First-principles data

At the DFT (r2SCAN) level, an excess Rh atom in non-crystalline Na₂Si₂O₅ (q = 0, average of the lowest-energy sites of the cells) (remark: a learned potential made the glass) shows an electrons lost by Rh according to Bader charge analysis of -0.03 e and a net spin magnetization of 1 μ_B.
At the r²SCAN on r²SCAN+rVV10 geometries level, a surface Rh atom (bonded to 9 Rh, and to C of the adsorbate; 0.1 Å above the adsorbate-free surface's top heavy atom) beside the adsorbed product of the step Me* → CH2* + H* (earlier: Me is adsorbed alone) on bare Rh(111) slab (coverage 1.01 × 10¹⁴ cm⁻²) (remark: the product may have lower forms) shows a Bader effective charge of rhodium in the ground state of 0.06 e and a Bader atomic charge q(Rh) in the core-hole final state, hole charge counted of -0.07 e.
At the DFT (r2SCAN) level, Rh at the B position in hexagonal NbB₂ (P6/mmm) shows a QTAIM atomic charge q(Rh) of -1.29 e, a Rh magnetic moment of 0 μ_B, a relaxation volume of 13.5 Å^3 and a minimum Rh-B distance of 1.98 angstrom.
According to DFT (r2SCAN), an excess Rh atom in non-crystalline As₂Se₃ (q = 0, average of the lowest-energy sites of the cells) (remark: a learned potential made the glass; the guest binds to a flaw of the glass in some cells) has an electrons lost by Rh according to Bader charge analysis of 0.20 e and a net spin magnetization of 1 μ_B.
According to DFT (r2SCAN), vacancy-mediated Rh diffusion in orthorhombic NiSi (Pnma) (initial Rh substitution on the Si sublattice with an Si vacancy, most stable pair places Rh on a Ni site, setting b < a < c) has a Bader charge on Rh at the saddle point of -0.38 e, a local magnetic moment on Rh in the transition state of 0 μ_B, a V_rel (saddle point) of -6.5 Å^3, a shortest Rh-Ni interatomic distance at the saddle point of 2.48 angstrom and a shortest Rh-Si interatomic distance at the saddle point of 2.54 angstrom.
According to DFT (r2SCAN), Rh migration by the vacancy mechanism in Ni2Al3 (P-3m1) (on Ni's site, paired with a vacancy of Ni) has a Bader charge on Rh at the saddle point of -2.26 e, a local magnetic moment on Rh in the transition state of 0 μ_B, a V_rel (saddle point) of 7.4 Å^3 and a shortest Rh-Al interatomic distance at the saddle point of 2.28 angstrom.
According to DFT (r2SCAN), an excess Rh atom in non-crystalline Ta₃N₅ (+1 charge state, average over supercells) (remark: a learned potential made the glass) has a Bader net charge qB of Rh at the top of the migration barrier of 0.39 e, a total magnetic moment at the transition state of migration of 0.0 μ_B, a distance from Rh to its nearest atom at the transition state of migration of 1.94 angstrom and a host strain energy at the saddle point of the hop of 1.88 eV.